r²SCAN on r²SCAN+rVV10 geometries predicts that a C atom (in C3H7Cl2Si; bonded to 2 H and 2 C) of reacted Si(nPr)Cl3 (split into C3H7Cl2Si (on O and Zr) and Cl (on Zr)) on hydroxylated monoclinic ZrO2(-111) surface (4.5 bridging OH/nm²) (coverage 0.75 × 10¹⁴ cm⁻²) (remark: other products may be lower) has a Bader atomic charge q(C) in the electronic ground state of 0.04 e, a Bader charge on core-ionised C, counting the hole's positive charge of -1.07 e and a screening electrons gained by the adsorbate with the core hole (Bader count, which overstates charge transfer) of 0.12.
r²SCAN+rVV10 gives In-doped rocksalt Al0.83Sc0.17N with 16.7% of the cation sites substituted (cell and ions relaxed to zero stress, single Al32Sc8In8N48 SQS cell) (remark: not checked against measurements) a lattice parameter a of 4.244 Å.
r²SCAN+rVV10 gives one Ga atom on free-standing monolayer 1H-MoSe2 with one Se vacancy in the upper face (remark: this method missed its lab check) an E_bind at the most favourable binding site, free-atom reference, positive when bound of 2.72 eV, a transition-state energy for penetration relative to the free atom of 1.01 eV, a lowest-energy-site energy with respect to bulk gallium of 0.31 eV, a relative energy of the pass-through transition state (zero: Ga atom in its bulk) of 4.04 eV, an energy of the lowest-energy site referenced to the adatom on the pristine sheet of -1.47 eV and a transition-state energy for passing through the sheet, relative to an adatom on the pristine sheet of 2.26 eV.
RPBE//rev-vdW-DF2 gives an adlayer of atomic H on Si-terminated IrSi(011) (axes b < a < c) (1.57 nm² cell) (remark: not checked against measurements; at best metastable in rev-vdW-DF2) a ΔE_f per adsorbate at 20.3 nm^-2 vs. H2(g), mean of -0.09 eV, a ΔE_f per adsorbate at 22.9 nm^-2 vs. H2(g), mean of 0.00 eV and a ΔE_f per adsorbate at 23.5 nm^-2 vs. H2(g), mean of 0.04 eV.
PBE0-D3(BJ)/SMD//B3LYP-D4 gives the aqueous cleavage of the In-N bond of In(OH)2(H2O)-NHIn(OH)2(H2O) (a cluster model of InN) by HF with H3O⁺ (3 further explicit waters, etchant at 1 mol/L, its parts already together, a path on which the metal first binds the new group) (remark: this method missed its lab check; the metal has fewer neighbors than in many solids, so may react far more easily than its film; the metal may hold too few waters; ωB97M-V's barriers on metals are below measured ones; forms with a further bridge, which can be much lower, were left out) a Δ‡G at 25 °C (greatest increase from the reactants or any preceding local minimum) of 64.7 kJ mol⁻¹ and a log10(k_Eyring/s⁻¹) per bond at 25 °C with 1 mol/L pre-associated etchant of 1.5.
r²SCAN predicts that an O atom (bonded to 1 Ga and 3 Zn at 1.91 to 2.00 Å) in amorphous In-Ga-Zn oxide (In:Ga:Zn = 1:1:4) (defect-free, quenched sample 1) (remark: such values missed their lab check; a learned potential made the glass) has a ¹⁷O quadrupole coupling C_Q (eQV_zz/h) of 2.05 MHz and an asymmetry parameter η of the electric field gradient tensor of 0.31.
HSE06 on r²SCAN geometries predicts that an In atom (bonded to 6 O at 2.09 to 2.52 Å) in amorphous In-Zn mixed oxide with a molar In-to-Zn ratio of 1:1 (defect-free quenched configuration #2) (remark: such values missed their lab check, which had only other elements; a learned potential made the glass) has a ¹¹⁵In quadrupole coupling C_Q (eQV_zz/h) of -237 MHz.
r²SCAN+rVV10 gives an In atom (in C2H6In; bonded to 2 C, and to 2 N of the surface) of reacted InMe3 (split into C2H6In (on N) and CH3 (on Si)) on a-Si3N4 with 4.3 NH2/nm² and 4.3 NH/nm² (coverage 0.86 × 10¹⁴ cm⁻²) (remark: one small patch, and a learned potential made the glass; the surface is metastable, as it has a lower form; other products may be lower) a smallest bonded In–C distance of 2.15 Å, a maximum In–C bond length of 2.16 Å, a shortest adsorbate–surface In–N distance of 2.27 Å, a d_max(In–N) to the surface of 2.37 Å and a z coordinate relative to the highest non-hydrogen atom of the slab without adsorbate of 0.9 Å.
r²SCAN gives an O atom (bonded to 1 In and 2 Zn; 2.18 Å from the defect) at an O vacancy (charge +2; the missing O was bonded to 1 In, 1 Ga and 2 Zn; nearest metals Zn at 1.9 Å, In at 2.4 Å, Zn at 2.8 Å, Ga at 2.8 Å and Ga at 3.6 Å) in amorphous In-Ga-Zn oxide (In:Ga:Zn = 2:1:1) (remark: such values missed their lab check; a learned potential made the glass; includes a lasting rearrangement of the glass) a ¹⁷O quadrupole coupling C_Q (eQV_zz/h) of 6.08 MHz and an asymmetry parameter η of the electric field gradient tensor of 0.61.
GGA-PBEsol predicts that wurtzite Ga0.75Sc0.25N with 12.5% Gd on the cation sublattice (stress-free, single Ga30Sc12Gd6N48 special quasirandom structure, collective polarization reversal through the hexagonal-BN-like intermediate) (remark: not checked against measurements) has a polarization reversal barrier of 178.1 meV per formula unit and an energy of the switched state relative to the initial state, with the dopant sites unchanged of 2.7 meV per formula unit.
CCSD(T)//ωB97X-D3(BJ) predicts that the gas-phase dissociative ionization e⁻ + GeH2(OMe2) → GeH2 + Me2O⁺ + 2 e⁻ (remark: not checked against measurements) has a thermochemical onset at 0 K of 10.62 eV.
GGA-PBEsol predicts that the band of the umbrella of CH3 bonded to N (3 modes per cell) at the reacting site after the step O-H* + Hf(NEtMe)4 → O-Hf(NEtMe)3* + HNEtMe on Si(100)-(2×1), with one OH and one H on each dimer, and every OH on the same side of the row (1.2 nm² cell) (remark: the product may have lower forms) has an intensity-weighted mean harmonic frequency of 1376 cm^-1.
r²SCAN predicts that an H atom (of a hydroxyl; nearest O at 0.979 and 1.93 Å; its O has In at 2.10 Å (which has 5 O), Zn at 2.17 Å (5 O), In at 2.41 Å (4 O)) at interstitial H (charge -1; as a hydroxyl; nearest metals Zn at 2.3 Å, In at 2.5 Å, Ga at 2.6 Å, In at 2.8 Å and In at 3.4 Å) in a-In–Ga–Zn–O with cation ratio In:Ga:Zn = 3:2:1 (remark: such values missed their lab check, which had only other elements; a learned potential made the glass; it may ionize in a larger cell; metals trap two of the electrons, and in HSE06 such forms are almost never as stable as charge +1) has an electric quadrupole coupling constant C_Q of the ²H nucleus of 0.257 MHz and an asymmetry parameter η of the electric field gradient tensor of 0.01.
CCSD(T)//ωB97X-D3(BJ) gives the gas-phase electron-impact dissociative ionization e + CuI2 → CuI⁺ + I + 2e (remark: not checked against measurements; includes a large, rough spin-orbit shift) a thermochemical onset at 0 K of 10.28 eV.
DD-PBE0 on HSE06 geometries gives a vacancy on the zinc sublattice neighboring antisite gallium on the zinc sublattice in ZnGaInO4 (P2/m, no. 10) (Ga and Zn ordered in rows, charge 0, spin 1/2, about Cs symmetry, nucleus: In with 6 O at 2.12 to 2.22 Å, 2.22 Å from the atom with the most spin) (remark: this charge is never the stable one; the isotropic part lacks core polarization) a ¹¹⁵In isotropic hyperfine constant of -142 MHz and an axial component of the ¹¹⁵In hyperfine tensor, (A∥ − a_iso)/2 of 0.24 MHz.
HISS predicts that one added water molecule (whole or as two hydroxyls) in amorphous In-Zn oxide (In:Zn = 2:1) (at a site beside a void where it rests at charge 0 as two hydroxyls, with O bonded to Zn at 1.99 Å, In at 2.29 Å, In at 2.33 Å, and O bonded to Zn at 1.94 Å, Zn at 2.06 Å, In at 2.37 Å, Fermi level at the conduction band minimum, against water vapour) (remark: a learned potential made the glass; not checked against measurements, and a related check on crystals missed; without dispersion; one site in one model; includes a lasting rearrangement of the glass) has an E_form, charge state 0 of -1.29 eV.
r²SCAN gives In at the coincidence interface of Cu(111) with N-terminated WC-type TaN(0001) (substituting on the most compressed Cu site, one solute atom per 0.66 nm², matched at 4:3 surface cells, rotated by 30°, TaN strained by -0.6% and -0.6%) (remark: not checked against measurements; an idealized interface, with no sites tried inside the TaN) a segregation energy relative to a substitutional site in bulk Cu (negative = favorable segregation) of 0.46 eV.
r²SCAN predicts that an O atom (bonded to 2 Ga and 1 Zn at 1.83 to 2.02 Å) in a-In–Ga–Zn–O with cation ratio In:Ga:Zn = 2:2:1 (defect-free quenched configuration #1) (remark: such values missed their lab check; a learned potential made the glass) has a ¹⁷O quadrupole coupling C_Q (eQV_zz/h) of 4.58 MHz and an asymmetry parameter η of the electric field gradient tensor of 0.58.
r²SCAN predicts that one I atom captured by the Al monovacancy in Al2Cu (I4/mcm, no. 140) (I coordination: 4 Cu + 11 Al) has a shortest iodine-copper distance of 2.68 Å, a shortest iodine-aluminum distance of 2.85 Å and an off-centre distance of iodine from the closest ideal aluminum site (vacated) of 0.15 Å.
HSE predicts that a Si vacancy near the SiO2/Si(001) interface (model 3) (8.8 Å into the Si from interface 2, Si coordination 4) (remark: one site in one model) has a net magnetic moment (spin only) in charge state 0 of 0.00 Bohr magnetons and a shortest Si-Si distance across the vacancy in charge state 0 of 2.87 Å.
r²SCAN gives an O atom (bonded to 3 In; 3.41 Å from the defect) at interstitial H (charge -1; as a hydroxyl; nearest metals In at 2.5 Å, In at 2.7 Å, In at 2.7 Å, In at 2.7 Å and In at 2.8 Å) in amorphous In-Ga oxide (In:Ga = 3:1) (remark: such values missed their lab check; a learned potential made the glass; it may ionize in a larger cell; metals trap two of the electrons, and in HSE06 such forms are almost never as stable as charge +1) a ¹⁷O quadrupole coupling C_Q (eQV_zz/h) of 6.56 MHz and an asymmetry parameter η of the electric field gradient tensor of 0.52.
r²SCAN+rVV10 gives a free-standing (100) film of 4 cation layers cut from polar orthorhombic (Pca21) HfO2 (polar axis c, with 2 × (O replaced by 2 F) on each face per 25 Å² cell) (remark: not checked against measurements) a mean cation q_Bader (cation layer 1 from the surface, two-face average) of 2.74 e and a mean cation q_Bader (cation layer 2 from the surface, two-face average) of 2.66 e.
RPBE//rev-vdW-DF2 predicts that the step Al(N(CH3)3)* → Al* + N(CH3)3* on the (110) face of CoAl, Al/Co-terminated has an intrinsic activation energy of the surface step, from the adsorbed reactant of 1.03 eV.
r²SCAN-D4//ωB97X-D3(BJ) gives the gas-phase dissociative electron attachment e⁻ + SbH2(OMe) → SbH(OMe)⁻ + H (remark: not checked against measurements) a thermochemical onset at 0 K of 1.50 eV.